DFT results

trigonal NbWSe₃Te (space group P3m1, #156), neutral W monovacancy, 24-atom supercell
functional: rev-vdW-DF2
mean outward NN displacement Δr around the defect: 0.011 Å
largest host-atom relaxation distance: 0.299 Å

Al5GaAs2Sb4 (space group C2), neutral Al vacancy (site 5 of 5), 36-atom cell
functional: LDA
mean outward NN displacement Δr around the defect: -0.239 Å
largest host-atom relaxation distance: 0.406 Å

Ba2ZrSnO6 (space group Fm-3m), neutral Zr-on-Ba antisite, 40-atom cell
functional: PBEsol
mean outward NN displacement Δr around the defect: -0.051 Å
largest host-atom relaxation distance: 0.523 Å

monoclinic GaInAsSb (space group Pm, #6), neutral In monovacancy (site 3 of 3), 24-atom supercell
functional: PBEsol
mean outward NN displacement Δr around the defect: -0.354 Å
largest host-atom relaxation distance: 0.583 Å